Computed values

Q: What does r2SCAN give for AuInLiMg (space group F-43m)?
A: The net magnetization is 0.0 Bohr magnetons per atom.

Task: estimate the r2SCAN+rVV10 result for BiSbSe2Br2 (space group P3m1).
Answer: net magnetization 0.0 Bohr magnetons per atom

Q: What does PET-MAD, harmonic, on a structure that the potential relaxed and DFT didn't give for Sc7Zr3Si6 (space group P-62m)?
A: The lowest Γ-point optical phonon frequency from a machine-learned potential (negative if imaginary) is 114 cm⁻¹, the MLIP highest zone-center phonon frequency without the non-analytical correction is 339 cm⁻¹, the lowest cell-doubling zone-boundary phonon frequency (MLIP, imaginary modes shown as negative) is 79 cm⁻¹, the frequency of the most unstable phonon mode with a machine-learned interatomic potential (negative, or 0 if all modes are stable) is 0 cm⁻¹, the phonon ω_max (MLIP) is 339 cm⁻¹ and the average vibrational frequency calculated with a machine-learned force field is 208 cm⁻¹.

Q: What does r2SCAN give for ScZn2 (space group Imma)?
A: The volume is 17 Å3/atom.

In the lab, AsCNb2 (P63/mmc) shows a density of 8.05 g/cm³.
Task: estimate the r2SCAN result for AsCNb2 MAX phase (space group P6_3/mmc).
Answer: density 7.88 g/cc, energy of cohesion 6.59 eV per atom and DOS at EF 0.33 per eV per atom

Q: What does r2SCAN give for In3Li3Mo2O12 (space group R3)?
A: The density is 5.59 g/cc, the formation energy ΔEcp relative to the most competing phases is 98 meV/atom and the energy of cohesion is 4.89 eV per atom.

Task: estimate the PBEsol result for CaAu2 (space group Imma).
Answer: λ⟨ω²⟩ 29 meV² and Allen–Dynes logarithmic average frequency 6.6 meV

Task: estimate the r2SCAN result for BeGeNa2O4 (space group I-4) (remark: without LO-TO splitting).
Answer: maximum zone-center phonon frequency (no LO-TO splitting) 803 cm⁻¹

Q: What does r2SCAN give for Nb3Co3Ni17P6 (space group R3m)?
A: The net magnetization is 0.0 Bohr magnetons per atom.

Task: estimate the PBEsol result for InNbS2 (space group P-6m2).
Answer: density 5.88 g/cc and DOS at EF 0.26 per eV per atom

Task: estimate the r2SCAN+rVV10 result for Ir3Lu5 (space group P6_3/mcm).
Answer: ΔEf -0.9 eV per atom

Q: What does r2SCAN+rVV10 give for RbYHgS3 (space group P21/m)?
A: The density is 4.57 g/cc and the energy of cohesion is 3.97 eV per atom.

Task: estimate the r2SCAN+rVV10 result for Sr2YH7 (space group Imm2).
Answer: highest hole effective mass in any crystal direction 0.36 m_e, VB1–VB2 splitting at the VBM 1.99 eV, minimum CB to CB+1 separation ΔE_min around the CBM 1.80 eV and smallest separation ΔE_min to the next band for near-edge hole states 1.85 eV

Task: estimate the r2SCAN+rVV10 result for CuSe2Cl (space group I212121).
Answer: ΔEf -0.3 eV per atom

Q: What does r2SCAN give for H2Pd2Pt (space group Imm2)?
A: The calculated VBM–CBM gap is 0.0 eV.

Task: estimate the r2SCAN result for FeNiGe (space group P63/mmc).
Answer: ΔEf -0.1 eV per atom